DFT results

- tetragonal YOCl (P4/nmm, No. 129): DFT (PBEsol) calculated Eg^dir 4.856 eV
- HInO2 (Pmn21, No. 31), -3.6% biaxial strain in the (001) plane, other dimensions held: r²SCAN+D4 E(ε) − E(0) 30.17 meV per atom, average in-plane stress (tensile positive) -13.94 GPa
- LuY3O6 (R3, No. 146): WC (remark: doubtful: it includes the strain energy of another functional's geometry) enthalpy of formation -3.63 eV per atom
- LaCo5 (P6/mmm), on the lattice of LaPt5: DFT (PBEsol) spin polarisation of the electronic states near the Fermi level -82.34 %, largest single-site spin moment (m_max) 1.819 μ_B